Compound; Symmetry; System; Theory; Remark; Maximum zone-center phonon frequency (no LO-TO splitting) [1/cm]
La2PdIrMg4 intermetallic; No. 38; lattice fixed to that of La2PdIrIn4; PBEsol; without LO-TO splitting; 279
lithium iridium telluride LiIrTe2; No. 164; [11-20], [1-100] shear strain component = +2.25%; BEEF-vdW; "doubtful: the differences between the cells may be largely numerical noise or rounding; without LO-TO splitting"; 310
MgGa2SiSb4; No. 121; -; r2SCAN; without LO-TO splitting; 332
Pb4Si3C; No. 156; -; PBEsol; without LO-TO splitting; 464
Y4AuZn intermetallic; No. 123; -; PBEsol; without LO-TO splitting; 145
MgO2; Pa-3; -0.5% biaxial strain in the (001) plane; r2SCAN; without LO-TO splitting; 913
InBi intermetallic; No. 129; [100], [001] shear strain component = +1.5%; PET-OMat-S (machine-learned potential); without LO-TO splitting; 129
Cu2Al2SeS3; No. 5; -; PET-OMAD-S (machine-learned potential); without LO-TO splitting; 426